Simulation summary

compound  case  functional  remark  rising-edge energy at 0.25 Mb in the O K-edge absorption spectrum [eV]  center of gravity of the O K-edge absorption from 528 to 548 eV [eV]  oxygen K-edge absorption peak energy (1st of 2 peaks) [eV]  energy of the 2nd of 2 peaks in the O K-edge XANES [eV]
amorphous InGaZnO4 (cooled at 3 K/ps)  O atom (neighbours Ga at 1.88 Å (which has 4 O), Ga at 1.90 Å (5 O), In at 2.10 Å (5 O)), defect-free, quenched sample 5, 1 eV broadening, energy scale calibrated to ZnO's measured peak  r2SCAN with half a core hole  such values missed their lab check; a learned potential made the glass  531.90  539.08  535.5  537.9